At the r2SCAN+rVV10 level, interstitial W inside the layer in free-standing monolayer 2H-MoS2 shows a preferred charge state when the Fermi level lies at the middle of the band gap of 0.00 e. At the rev-vdW-DF2 level, O_Se in the top Se plane paired with the nearest-site O_Se in the bottom plane of free-standing ML 2H-MoSe2 shows a preferred charge state when the Fermi level lies at the middle of the band gap of 0.00 e. At the dielectric-dependent range-separated hybrid r2SCAN level, NO group replacing one S atom in a suspended 1T-SnS2 monolayer (remark: a further charge may be stable) shows a preferred charge state when the Fermi level lies at the middle of the band gap of 0.00 e, a largest stable q (signed) of 1 e and a most negative stable charge state of -1 e.